crystal	space group	case	theory	result
PdTe2	P-3m1	-	r²SCAN+SOC	density of states within about 0.2 eV of the Fermi level 0.476 states/eV per atom; mean Fermi velocity 5.928 10⁵ m/s
GaNb	No. 62	-	HISS	calculated band gap 0.00 eV
LaNi7O12	Im-3	at 9 GPa	r²SCAN	largest spin moment on one atom 0.947 μB
MoNi$_2$Zn	No. 123	-	HSE	calculated band gap 0.00 eV